Computed values

YPd2Ga (Pnma) (r2SCAN structure, axes c < b < a) was studied in HSE06, where its G/A (ballistic) across (001) equals 0.371 ×10¹⁵ S/m², its G/A (ballistic) across (100) equals 0.401 ×10¹⁵ S/m², its G/A (ballistic) across (010) equals 0.569 ×10¹⁵ S/m², its G/A (ballistic) across (110) equals 0.510 ×10¹⁵ S/m², its G/A (ballistic) across (101) equals 0.385 ×10¹⁵ S/m² and its G/A (ballistic) across (011) equals 0.466 ×10¹⁵ S/m².

zeta′-Au<sub>5</sub>Sn (at the r2SCAN equilibrium geometry) was studied in r2SCAN + SOC, where its G/A (ballistic) across (0001) equals 0.461 ×10¹⁵ S/m², its G/A (ballistic) across (10-10) equals 0.626 ×10¹⁵ S/m², its G/A (ballistic) across (11-20) equals 0.621 ×10¹⁵ S/m² and its G/A (ballistic) across (10-11) equals 0.601 ×10¹⁵ S/m².